DFT results

Compound  Symmetry  System  Theory  Remark  Result  experiment
La$_3$YSi$_4$O$_{14}$  P1, #1  -  r2SCAN  -  calculated band gap 5.60 eV  -
Lu$_2$MgSiC  Cmcm, #63  He$_{\mathrm{i}}$ center  r2SCAN  in a cell of 20 atoms  binding energy of one added He atom -1.30 eV; volume that one added He atom takes up 4.2 Å³  -
MnCr2N3  P6322  -  r2SCAN  -  formation energy -0.70 eV/atom  -
YAg$_8$Al$_4$  I4/mmm, #139  (001) surface plane  r2SCAN  -  work function 4.24 eV  -
TiV$_2$MoO$_{10}$  P2$_1$, #4  -  r²SCAN+U  -  energy of a vacancy of O in a face 2.00 eV  -
Li2Y3Au3  P63/mcm  -  r2SCAN  -  magnetic moment 0.00 μB/atom  -
Ba$_2$SrVO$_4$N  P2$_1$/c, #14  -  r2SCAN  -  volume 16.6 Å³/atom  -
CaPd$_4$Al  I4/mmm, #139  -  r2SCAN  -  shear modulus 46 GPa; Young's modulus 123 GPa  -
Ge$_{34}$Sb$_5$  P$\bar{1}$, #2  -  r²SCAN+rVV10  -  density 5.45 g/cm³; energy above competing phases 70 meV/atom; cohesive energy 3.83 eV/atom; states at Fermi level 0.06 per eV per atom  -
K$_3$WAsSe$_3$  Pnma, #62  (010) surface plane  r2SCAN  -  surface energy 0.20 J/m2  -
HfNbC2  R-3m  (10-14) surface  r2SCAN  -  surface energy 1.67 J/m2  -
Ba$_2$ZrO$_4$  Pnma, #62  -  r²SCAN+rVV10  -  magnetic moment 0.00 μB/atom  -
SiS$_2$  P2$_1$/c, #14  -  r²SCAN+D4  -  density 2.15 g/cm³; energy above competing phases 6 meV/atom  SiS2 (Ibam): density 2020 kg/m³, or 2.02 g/cm³ (298 K)
CsW$_3$S$_7$  C2, #5  -  G₀W₀@r²SCAN (with r²SCAN's spin-orbit coupling added)  -  calculated least direct gap by G0W0 with spin-orbit coupling 2.12 eV; calculated excess of the least direct gap over the band gap by G0W0 with spin-orbit coupling 0.05 eV  -
Ba$_4$Mg(CN$_2$)$_4$F$_2$  P2$_1$/c, #14  -  r2SCAN  -  volume 15.1 Å³/atom  -
In$_2$Ge$_2$O$_7$  Fd$\bar{3}$m, #227  -  the study of doping limits (r²SCAN, against HSE06's band edges)  -  p-type doping limit above the valence-band top 1.53 eV; n-type doping limit below the conduction-band bottom -0.90 eV  -
ScCuSb  R3m  (01-18) surface  r2SCAN  -  surface energy 1.17 J/m2  -
Bi$_2$MgS$_4$  Fd$\bar{3}$m, #227  -  G₀W₀@r²SCAN  -  calculated excess of the least direct gap over the band gap by G0W0, before the exciton 0.42 eV  -
LiTa4Os5  C2/m  (201) surface  r2SCAN  -  surface energy 2.92 J/m2  -
Na$_2$PtAu$_3$  R$\bar{3}$m, #166  (10$\bar{1}$1) surface plane  RPBE  -  adsorption energy of whole O2 in RPBE -0.27 eV  -
Zr2NbSi2  C2/m  -  r2SCAN  -  bulk modulus 144 GPa  -
PaRu$_2$In  Fm$\bar{3}$m, #225  -  r²SCAN+rVV10  -  magnetic moment 0.00 μB/atom  -
Ho$_3$Ga$_5$  Cmcm, #63  -  r²SCANh  -  density 8.52 g/cm³; energy above competing phases 29 meV/atom  -
ordered Ge$_{0.125}$Si$_{0.875}$  P$\bar{4}$3m, #215  -  HSE06  -  calculated band gap 0.95 eV  -
Bi$_{12}$HfO$_{20}$  I23, #197  -  r²SCAN+rVV10  -  volume 16.0 Å³/atom  -
Hf$_3$TaIn$_2$B$_6$  P3m1, #156  -  r2SCAN  -  formation energy -0.76 eV/atom  -
Zr$_2$Ta$_2$W$_3$O$_2$  I4/mmm, #139  -  r²SCAN+rVV10  -  shear modulus 97 GPa; Young's modulus 258 GPa  -
Zr$_3$Re$_5$Os  R$\bar{3}$, #148  -  r2SCAN  -  density 14.93 g/cm³; energy above competing phases 2 meV/atom; cohesive energy 7.41 eV/atom; states at Fermi level 0.76 per eV per atom  -
Sc$_2$Mg$_3$Si$_3$  P6$_3$/mcm, #193  -  r2SCAN  -  density 2.60 g/cm³; energy above competing phases 93 meV/atom; cohesive energy 3.82 eV/atom; states at Fermi level 0.15 per eV per atom  -
SrZn$_4$  I4/mmm, #139  -  r2SCAN  -  volume 20.0 Å³/atom  -
CsHfReN4  R-3m  (0001) surface  r²SCAN+rVV10  -  ionization potential 3.64 eV  -
K$_8$Tl$_3$Nb$_2$O$_6$F$_9$  I4/mmm, #139  -  DD-RSH-CAM with spin-orbit coupling  -  calculated band gap 4.42 eV  -